Compound & System & Functional & Remark & Result \\
\hline
polar o-phase (Pca21) ZrO2 (001) film with 2 layers of metal ions and vacuum on both sides & c is the polar axis, 2 O per 27 Å² exchanged for F on each surface (2 F per O), faces assigned from the as-cleaved polarization & r2SCAN+rVV10 & not checked against measurements; the film left that phase as it relaxed, and what it became depends on the search & change from the bulk in the spacing between cation layers 1 and 2 (counted from the polarization's positive face) 11.0 % \\
a free-standing (001) film of 4 cation layers cut from monoclinic (P21/c) HfO2 & bare & r2SCAN+rVV10 & this method missed its lab check & change from the bulk in the spacing between cation layers 1 and 2 (counted from the surface, mean of both faces) 1.9 %; change from the bulk in the spacing between cation layers 2 and 3 (counted from the surface, mean of both faces) 2.0 % \\
polar o-phase (Pca21) Hf0.5Zr0.5O2 (100) film with 12 layers of metal ions and vacuum on both sides & P_s along c, interleaved Hf and Zr atomic layers, nothing adsorbed & r2SCAN+rVV10 & this method missed its lab check & change from the bulk in the spacing between cation layers 1 and 2 (counted from the polarization's positive face) 1.1 %; change from the bulk in the spacing between cation layers 2 and 3 (counted from the polarization's positive face) 0.8 %; change from the bulk in the spacing between cation layers 3 and 4 (counted from the polarization's positive face) 0.3 %; change from the bulk in the spacing between cation layers 4 and 5 (counted from the polarization's positive face) 0.2 %; change from the bulk in the spacing between cation layers 5 and 6 (counted from the polarization's positive face) 0.1 %; change from the bulk in the spacing between cation layers 6 and 7 (counted from the polarization's positive face) 0.1 % \\